Simulation summary

At the r²SCAN on r²SCAN+rVV10 geometries level, a Si atom (bonded to 4 I, and to 2 O of the surface) of intact adsorbed SiI4 on amorphous HfO2 with 6.7 OH groups/nm² (0.84 nm⁻² coverage) (remark: one small patch, and a learned potential made the glass; at best metastable, as a reacted form is lower) shows a Bader atomic charge q(Si) in the electronic ground state of 2.21 e, a net Bader charge of the core-ionized silicon atom, core-hole charge included of 1.45 e and a core-hole-induced increase in the adsorbate's Bader electron count (overestimates CT) of 0.36.
According to r²SCAN on r²SCAN+rVV10 geometries, a Si atom (bonded to 2 N and 2 C) of intact adsorbed SiMe2(NMe2)2 on bare Pd(111) (coverage 0.95 per nm²) has a Bader atomic charge q(Si) in the electronic ground state of 2.90 e, a net Bader charge of the core-ionized silicon atom, core-hole charge included of 2.30 e and a core-hole-induced increase in the adsorbate's Bader electron count (overestimates CT) of 0.50.